DFT results

| compound | symmetry | case | theory | CBM depth below vacuum [eV] |
|---|---|---|---|---|
| WMoS₄ | - | two-dimensional crystal | DFT (LDA) | 4.4 |
| alpha-PbO | - | two-dimensional crystal, thickness of 2 layers | WC | 2.1 |
| (110) SnSiGe₂ surface | #122 | 4.2 Å thick hydrogen-passivated film | DFT (PBE) | 3.2 |
| (11-20) LiCaGaAs₂ surface | #156 | film 8.3 angstroms in thickness | hybrid DFT (HSE06) | 3.2 |